Simulation summary

Q: What does r2SCAN+rVV10+SOC give for CaNi4Sn2 in I4/mcm?
A: The density of states within about 0.4 eV of the Fermi energy is 0.655 states/eV per atom.

Q: What does MVS give for NbTa3SeS11 in Pm?
A: The density of states within about 0.4 eV of the Fermi energy is 0.195 states/eV per atom.

Q: What does HSE06 give for a neutral Pt-on-P antisite in K4PtP2 in R-3m (28-atom cell)?
A: The density of states within about 0.4 eV of the Fermi energy is 0.657 states/eV per atom.

Q: What does optB86b-vdW give for the neutral hydrogen interstitial (H_{i}) in CoLaC in P4_2/mmc (24 atoms per supercell)?
A: The density of states within about 0.4 eV of the Fermi energy is 0.667 states/eV per atom.

Task: estimate the r2SCAN result for a neutral In vacancy in Ca3Pd2In3Ge in P31m (27-atom cell).
Answer: density of states within about 0.4 eV of the Fermi energy 0.407 states/eV per atom

Q: What does r2SCAN give for Hf substituting for Ta (next to 4 Nb and 4 Ta) in Ta3Nb2 in I4/mmm (1 in 15)?
A: The density of states within about 0.4 eV of the Fermi energy is 1.336 states/eV per atom.

Task: estimate the r2SCAN result for ordered Hf0.75Zr0.25N in P6_3/mmc.
Answer: density of states within about 0.4 eV of the Fermi energy 0.238 states/eV per atom

Task: estimate the HSE06 result for a gold substitutional on magnesium (Au_{Mg}) in AlTi3Mg2S8 in R-3m (1 out of 4).
Answer: density of states within about 0.4 eV of the Fermi energy 0.103 states/eV per atom, electron spin polarization in an energy window around EF 99.86 %, net spin magnetic moment per cell 5 μB and max. atomic spin moment ms 0.846 μB